Computed values

orthorhombic TiLi₂Cs₂Te₄ (space group C222); r2SCAN+rVV10; hole mass (along b): 0.63 m_e; hole mass (along c): 0.72 m_e; hole mass (along a): 1.0 m_e
monoclinic TaNaS₃ (space group C2/c); r²SCAN; hole mass (along b): 0.62 m_e; hole mass (along c): 1.1 m_e; hole mass (normal to the bc plane): 21 m_e
orthorhombic Cu₂SiTe₂Se (space group Cmc2₁); r²SCAN; hole mass (along a): 0.48 m_e; hole mass (along b): 0.66 m_e; hole mass (along c): 0.84 m_e
tetragonal ScAgTe₂ (space group P4̄2₁m); r2SCAN+rVV10; hole mass (in the ab plane): 0.41 m_e; hole mass (along c): 0.33 m_e